Simulation summary

[ωB97M-V//r2SCAN+rVV10] Cl-covered Si(001)-2×1, reaction SiH4(g) + Cl* → SiH3* + HCl(g) (exchange with a surface group; the two bonds swap partners) at a surface Si atom, A = 2.36 nm² per surface cell (remark: not checked against measurements): adsorption energy of the reactant before it reacts (negative values mean binding) = -0.13 eV
[r2SCAN+rVV10] α-cristobalite SiO₂(101) with 4.9 F atoms per nm², ligand transfer F* + Al(CH3)3 → CH3* + AlF(CH3)2, which hands CH3 to a top Si atom (originally bonded to 3 O and 1 F), surface area of 1.63 nm² per cell (remark: not checked against measurements): ΔE_ads before reaction (negative if bound) = -0.49 eV, ΔE (separated reactants → separated products) = -0.74 eV, reaction energy to the adsorbed products, referenced to the separated reactants, excluding desorption = -1.43 eV, desorption energy (E_des) of the gas-phase product = 0.69 eV